{"compound": "amorphous In-Ga-Zn-O (In:Ga:Zn = 3:2:1)", "system": "Zn atom (bonded to 4 O at 1.93 to 2.06 Å), quenched, defect-free, sample ID 8", "method": "DFT-r2SCAN", "remark": "such values missed their lab check; a learned potential made the glass", "nuclear quadrupole coupling constant C_Q of ⁶⁷Zn [MHz]": -19.9, "EFG tensor asymmetry": 0.52}
{"compound": "amorphous Ga-Zn oxide (Ga:Zn = 1:1)", "system": "Zn atom (bonded to 4 O at 1.91 to 2.13 Å), defect-free, quenched sample 6", "method": "DFT-r2SCAN", "remark": "such values missed their lab check; a learned potential made the glass; the sign means little, as η is near 1", "nuclear quadrupole coupling constant C_Q of ⁶⁷Zn [MHz]": 26.9, "EFG tensor asymmetry": 0.93}
{"compound": "amorphous In-Ga-Zn oxide (In:Ga:Zn = 1:3:6)", "system": "Zn atom (bonded to 4 O; 3.47 Å from the defect) at an O vacancy holding one H (charge +1; as H on metal; the missing O was bonded to 1 Ga and 3 Zn; nearest metals Zn at 1.7 Å, Zn at 2.1 Å, Ga at 2.7 Å, Zn at 2.7 Å and Ga at 3.5 Å)", "method": "HSE06 on r2SCAN geometries", "remark": "such values missed their lab check; a learned potential made the glass", "nuclear quadrupole coupling constant C_Q of ⁶⁷Zn [MHz]": 18.8}
{"compound": "amorphous Ga-Zn oxide (Ga:Zn = 1:5)", "system": "Zn atom (neighbours O at 1.89, 1.97 and 2.12 Å; H at 1.62 Å; nearest metal Zn at 2.77 Å; 1.62 Å from the defect) at interstitial H (charge -1; as H on metal; nearest metals Zn at 1.6 Å, Zn at 1.8 Å, Zn at 3.0 Å, Zn at 3.0 Å and Zn at 3.2 Å)", "method": "HSE06 on r2SCAN geometries", "remark": "such values missed their lab check; a learned potential made the glass; usually not the lowest form at this charge", "nuclear quadrupole coupling constant C_Q of ⁶⁷Zn [MHz]": 40.5, "EFG tensor asymmetry": 0.31}
{"compound": "a-Ga-Zn-O (cation ratio Ga:Zn = 1:2)", "system": "Zn atom (bonded to 4 O; 3.80 Å from the defect) at an O vacancy (charge +2; the missing O was bonded to 1 Ga and 2 Zn; nearest metals Zn at 2.0 Å, Ga at 2.0 Å, Zn at 2.2 Å, Ga at 3.2 Å and Zn at 3.2 Å)", "method": "HSE06 on r2SCAN geometries", "remark": "such values missed their lab check; a learned potential made the glass; includes a lasting rearrangement of the glass", "nuclear quadrupole coupling constant C_Q of ⁶⁷Zn [MHz]": 32.1}
{"compound": "a-In-Zn-O (cation ratio In:Zn = 1:2)", "system": "Zn atom (bonded to 4 O at 1.95 to 2.03 Å) (the higher in coupling of 2 such), quenched, defect-free, sample ID 3", "method": "HSE06 on r2SCAN geometries", "remark": "such values missed their lab check; a learned potential made the glass", "nuclear quadrupole coupling constant C_Q of ⁶⁷Zn [MHz]": 17.4}
{"compound": "amorphous In-Ga-Zn oxide (In:Ga:Zn = 1:2:1)", "system": "Zn atom (bonded to 4 O; 3.54 Å from the defect) at interstitial H (charge -1; as a hydroxyl; nearest metals In at 2.6 Å, In at 2.6 Å, Ga at 2.7 Å, Ga at 2.8 Å and Ga at 3.0 Å)", "method": "DFT-r2SCAN", "remark": "such values missed their lab check; a learned potential made the glass; metals trap two of the electrons, and in HSE06 such forms are almost never as stable as charge +1; includes a lasting rearrangement of the glass", "nuclear quadrupole coupling constant C_Q of ⁶⁷Zn [MHz]": 10.8, "EFG tensor asymmetry": 0.72}
{"compound": "amorphous In-Ga-Zn-O (In:Ga:Zn = 2:3:1)", "system": "Zn atom (bonded to 5 O at 1.90 to 2.37 Å), quenched, defect-free, sample ID 3", "method": "HSE06 on r2SCAN geometries", "remark": "such values missed their lab check; a learned potential made the glass", "nuclear quadrupole coupling constant C_Q of ⁶⁷Zn [MHz]": -24.2}
{"compound": "a-In-Zn-O (cation ratio In:Zn = 1:3)", "system": "Zn atom (bonded to 4 O; 2.94 Å from the defect) at interstitial H (charge -1; as a hydroxyl; nearest metals In at 2.6 Å, Zn at 2.7 Å, In at 2.7 Å, Zn at 2.9 Å and Zn at 2.9 Å)", "method": "DFT-r2SCAN", "remark": "such values missed their lab check; a learned potential made the glass; it may ionize in a larger cell; metals trap two of the electrons, and in HSE06 such forms are almost never as stable as charge +1; includes a lasting rearrangement of the glass", "nuclear quadrupole coupling constant C_Q of ⁶⁷Zn [MHz]": -20.1, "EFG tensor asymmetry": 0.23}
{"compound": "amorphous In-Ga-Zn oxide (In:Ga:Zn = 2:1:3)", "system": "Zn atom (bonded to 4 O; 3.17 Å from the defect) at interstitial H (charge +1; as a hydroxyl; nearest metals Zn at 2.4 Å, Zn at 2.5 Å, Zn at 2.6 Å, Ga at 2.9 Å and Zn at 3.2 Å)", "method": "HSE06 on r2SCAN geometries", "remark": "such values missed their lab check; a learned potential made the glass; includes a lasting rearrangement of the glass", "nuclear quadrupole coupling constant C_Q of ⁶⁷Zn [MHz]": -21.7}
{"compound": "amorphous In-Ga-Zn oxide (In:Ga:Zn = 1:1:2)", "system": "Zn atom (bonded to 4 O; 2.43 Å from the defect) at interstitial H (charge -1; as a hydroxyl; nearest metals Ga at 2.3 Å, Zn at 2.4 Å, In at 3.0 Å, Ga at 3.1 Å and In at 3.1 Å)", "method": "LAK on r2SCAN geometries", "remark": "such values missed their lab check; a learned potential made the glass; it may ionize in a larger cell; metals trap two of the electrons, and in HSE06 such forms are almost never as stable as charge +1", "nuclear quadrupole coupling constant C_Q of ⁶⁷Zn [MHz]": 11.8}
{"compound": "amorphous In-Zn oxide (In:Zn = 1:1)", "system": "Zn atom (neighbours O at 1.97, 1.99, 2.01 and 2.13 Å; nearest metal Zn at 2.85 Å; 2.23 Å from the defect) at interstitial H (charge +1; as a hydroxyl; nearest metals Zn at 2.2 Å, In at 2.6 Å, In at 2.7 Å, In at 2.7 Å and In at 2.9 Å)", "method": "HSE06 on r2SCAN geometries", "remark": "such values missed their lab check; a learned potential made the glass", "nuclear quadrupole coupling constant C_Q of ⁶⁷Zn [MHz]": 10.5, "EFG tensor asymmetry": 0.67}
{"compound": "amorphous In-Ga-Zn-O (In:Ga:Zn = 1:3:2)", "system": "Zn atom (bonded to 5 O at 1.95 to 2.33 Å), quenched, defect-free, sample ID 6", "method": "HSE06 on r2SCAN geometries", "remark": "such values missed their lab check; a learned potential made the glass", "nuclear quadrupole coupling constant C_Q of ⁶⁷Zn [MHz]": 21.2}
{"compound": "a-In-Zn-O (cation ratio In:Zn = 2:1)", "system": "Zn atom (neighbours O at 1.96, 2.00, 2.06 and 2.14 Å; H at 1.67 Å; nearest metal In at 3.00 Å; 1.67 Å from the defect) at interstitial H (charge -1; as H on metal; nearest metals Zn at 1.7 Å, In at 1.9 Å, In at 2.7 Å, In at 3.1 Å and In at 3.2 Å)", "method": "LAK on r2SCAN geometries", "remark": "such values missed their lab check; a learned potential made the glass; usually not the lowest form at this charge; the sign means little, as η is near 1", "nuclear quadrupole coupling constant C_Q of ⁶⁷Zn [MHz]": 9.7, "EFG tensor asymmetry": 0.99}
{"compound": "a-Ga-Zn-O (cation ratio Ga:Zn = 5:1)", "system": "Zn atom (bonded to 4 O at 1.89 to 2.02 Å), quenched, defect-free, sample ID 5", "method": "HSE06 on r2SCAN geometries", "remark": "such values missed their lab check; a learned potential made the glass", "nuclear quadrupole coupling constant C_Q of ⁶⁷Zn [MHz]": 18.4}
{"compound": "amorphous InGaZnO₄", "system": "Zn atom (bonded to 4 O; 3.40 Å from the defect) at interstitial H (charge +1; as a hydroxyl; nearest metals Ga at 2.6 Å, In at 2.7 Å, In at 2.7 Å, Ga at 3.0 Å and Zn at 3.4 Å)", "method": "HSE06 on r2SCAN geometries", "remark": "such values missed their lab check; a learned potential made the glass; includes a lasting rearrangement of the glass", "nuclear quadrupole coupling constant C_Q of ⁶⁷Zn [MHz]": 27.7}